Computed values

We ran r2SCAN on MnFeCo2Ni6 (space group Pm) and found that its enthalpy of formation is 0.0 eV/atom.
When HgCu2GeS2Te2 (space group Fmm2, #42) is calculated with HSE06, the volume per atom is 24 Å^3/atom.
When Al2AgAu2La (space group P-3m1, #164) is calculated with r2SCAN, the room-temperature resistivity is 21 micro-ohm cm.
We ran HSE06 on Ga2Sc3N5 (space group R-3m, #166) and found that its computed smallest direct gap is 2.790 eV.